Calculations on the CH3CCC(CH3)O_ads → CH3C(O)CCCH2_ads + H_ads step on the Ru/Si-terminated surface of CsCl-type RuSi(110) with RPBE//rev-vdW-DF2 yield an activation barrier from the adsorbed reactant of 0.93 eV and an energy of the transition state relative to the gas-phase reactant of -0.18 eV.
With RPBE//rev-vdW-DF2, we obtain for MoO(OH)Cl2(ads) → MoO2Cl2(ads) + H(ads) on Si-terminated tetragonal MoSi2(112) an activation barrier from the adsorbed reactant of 1.37 eV.
With r²SCAN+rVV10//rev-vdW-DF2, we obtain for the reaction Ta(CH3)3* → Ta(CH3)2* + CH3* on Al-terminated Al3Ta(110) (remark: the same calculation in rev-vdW-DF2 missed its lab check; the saddle has no imaginary mode on a rigid slab) an activation barrier from the adsorbed reactant of 0.65 eV.
Calculations on the bond scission of adsorbed CH3C(CH2)(CH3)NH2 that gives CH3C(CH)(CH3)NH2* and H* on iridium (111) with rev-vdW-DF2 (remark: this method missed its lab check) yield an activation barrier from the adsorbed reactant of 0.37 eV.